Computed values

compound, space group, system, theory, energy of adsorption of HCOO (GGA-RPBE) [eV]
ThCuAu8, Cmcm, (001) surface, RPBE, -0.19
Fe₁₂GeSi₈Te₃(001) surface, No. 99, slab: large, RPBE, -0.70